Computed values

Pb4Sn2S2TeSe3 [C2] by HSE (remark: doubtful: the cell and its end members may not have kept one structure) → energy relative to the composition-weighted average of Pb₂SnSSe₂ and Pb₂SnSTe₂ in their Imm2 forms 6.523 meV atom⁻¹